DFT results

GeSiO4 (010) (space group Cmmm) (15.3 Å thick) was studied in HSE03, where its IP equals 8.70 eV.

Within PBE, Pt2NiCd (010) (space group C2/m) (5.5 Å thick) is found to have a near-Fermi-level density of states (DOS, window half-width ≈ 0.2 eV) of 1.706 states/eV per atom.

1T-TiTe2 (space group P-3m1) (under -1.6% of biaxial strain in the (0001) plane) was studied in LDA, where its near-Fermi-level density of states (DOS, window half-width ≈ 0.4 eV) equals 0.548 states/eV per atom.

Within PBEsol, Ge2Se3S (space group P1) is found to have a mean interatomic distance between sulfur and its 2 nearest neighbouring atoms of 2.240 angstrom.

Within MACE-MPA-0 (machine-learned potential), NiCu2Al (space group P3m1) is found to have a stiffness matrix element C44 of 56.32 GPa, a Poisson's ratio (Voigt–Reuss–Hill average) of 0.329, a polycrystalline longitudinal elastic wave velocity vl of 5.351 km s⁻¹, an isotropic aggregate VS of 2.704 km s⁻¹ and an elastic-constant Debye temperature TD of 390.6 K.

AlIn2Ga9N12 (space group Cm) was studied in PBEsol, where its density ρ equals 6.110 g/cc, its average distance from each atom to its closest neighbor equals 1.946 angstrom, its cell parameter a equals 11.92 angstrom, its lattice parameter b equals 9.703 angstrom, its c lattice constant equals 5.599 angstrom and its β (conventional cell) equals 118.0 degrees.

ZnHg8S3Te6 (space group P31m) was studied in rSCAN (remark: doubtful: it includes the strain energy of another functional's geometry), where its alloy formation enthalpy from the P3m1 parent compounds Hg3STe2 and Zn3STe2 equals 8.015 meV/atom.

gallium(III) sulfide (space group Imm2) was studied in LDA, where its calculated Eg equals 1.26 eV. Experimentally, Ga2S3 (Cc) has a band gap of 3.4 eV.

Hf2ZrSi3N8 (space group P1) was studied in r²SCAN, where its average high-frequency dielectric constant equals 6.207 and its directionally averaged long-wavelength refractive index equals 2.491.

An isolated sheet of HfZrSe2Te2 (space group C2/m) (1-layer-thick film) was studied in PBE (remark: doubtful: it includes the strain energy of another functional's geometry), where its ΔHf equals -1.10 eV/atom.

Within BLYP+D3, Al on the Zn site in MgZn3O4 (space group P-43m) (site fraction 1/12) (remark: doubtful) is found to have a net spin magnetic moment per cell of 0.001 Bohr magnetons and a maximum local spin moment of 0.000 Bohr magnetons.

CoNiSi2 (010) (space group Pmc2_1) (17.5 Å thick) was studied in PET-OMat-S (machine-learned potential), where its surface energy γ equals 2.89 J/m².

In on the Cd site (site 2 of 3) in CdZnTe2 (space group P3m1) (8.33% In doping) was studied in PBE (remark: doubtful), where its net spin magnetic moment per cell equals 0.343 Bohr magnetons and its maximum local spin moment equals 0.055 Bohr magnetons.

Within r²SCAN, Li5TlIn (11-20) (space group R3m) (6.8 Å thick) (remark: doubtful) is found to have a near-Fermi-level density of states (DOS, window half-width ≈ 0.2 eV) of 0.472 states/eV per atom.

Within rev-vdW-DF2, the (110) surface of TiNbSi4 (space group F222) (4.2 Å film) is found to have a work function of 4.39 eV.

A neutral Ti vacancy in rhombohedral BaTiO3 (space group R3m) (35-atom cell) was studied in PBEsol+U (remark: doubtful), where its net spin magnetic moment per cell equals 3.999 Bohr magnetons.

Within SevenNet-0 (machine-learned potential), Ag on the Sn site (site 3 of 3) in CuSn3O4 (space group P4mm) (site fraction 1/12) (remark: doubtful: it includes the strain energy of another functional's geometry) is found to have a ΔE_sub of 2.31 eV.

Within LAK, Sr2Sb2BiP (space group Imma) (remark: doubtful: it includes the strain energy of another functional's geometry) is found to have a ΔHf of -0.56 eV/atom.

Within HSE06@PBE, Zn2PI (space group R3m) is found to have a calculated Eg of 1.81 eV.

In2BP2As (100) (space group I-4m2) (3.8 Å thick) was studied in r²SCAN (remark: doubtful: it includes the strain energy of another functional's geometry), where its surface energy γ equals 0.41 J/m².

The (010) surface of Pt2Si (space group Pnma) (5.5 Å film) was studied in WC, where its surface energy γ equals 1.95 J/m².

Ga2AlAs3 (11-20) (space group P3m1) (8.0 Å thick) was studied in HSE06@PBE, where its calculated lowest direct band-gap energy E_dir equals 2.124 eV.

Na4BrCl3 (space group Pm-3m) was studied in HSE06, where its calculated Eg equals 6.21 eV.

CuAg2TaSe4 (space group P-42m) was studied in PBEsol (remark: doubtful: the cell and its end members may not have kept one structure), where its alloy formation enthalpy from the P-43m parent compounds Cu3TaSe4 and Ag3TaSe4 equals -6.718 meV/atom.